Calculated properties

| Crystal | Symmetry | System | Method | Remark | Result |
|---|---|---|---|---|---|
| Si2N2O | Cmc21 | O monovacancy, charge 0, atom: N with 3 Si at 1.73 to 1.76 Å, 2.5 Å from the defect | r2SCAN ΔSCF | such values missed their lab check | N 1s core-level shift relative to the perfect crystal -0.05 eV; N 1s initial-state CLS vs. defect-free bulk 0.17 eV; core-hole screening component of the nitrogen 1s XPS chemical shift vs. the defect-free crystal -0.22 eV |
| clean α-Al2O3(0001) | - | O atom (bonded to C, and to Al of the surface; accepting an H bond from O) of intact adsorbed acetylacetone (enol), coverage 0.73 per nm² | HSE06 ΔSCF on r2SCAN+rVV10 geometries | not checked against measurements; at best metastable, as a reacted form is lower; less sure, as electrons probably drifted into a level that the hole pulls down | O 1s binding energy shift relative to O bonded to C in gas-phase acetylacetone 0.86 eV |
| two-atom system of uncharged Br and Ta in free space | - | lowest electronic state found, relative to the separate atoms | scalar-relativistic MP2 | not checked against measurements; lacks spin-orbit coupling, which matters here; less sure, as one determinant describes the pair poorly | two-body interaction energy at 1.8 Å separation 2.325 eV; two-body interaction energy at 2 Å separation -1.838 eV; two-body interaction energy at 2.2 Å separation -3.306 eV |
| bare Mo(110) facet | - | reaction TiCl2* → TiCl* + Cl* (further dissociation; following TiCl4 → TiCl3* + Cl* and then TiCl3* → TiCl2* + Cl*; the grafted Ti is bonded to four Mo of the surface), 1.12 nm² cell | transition-state theory on RPBE//r2SCAN+rVV10 | not checked against measurements | log10 k (s⁻¹) for barrier crossing from the initial state of the path, 100 °C 5.6; log10 k (s⁻¹) for barrier crossing from the initial state of the path, 200 °C 7.1; log10 k (s⁻¹) for barrier crossing from the initial state of the path, 300 °C 8.0; log10 k (s⁻¹) for barrier crossing from the initial state of the path, 400 °C 8.7 |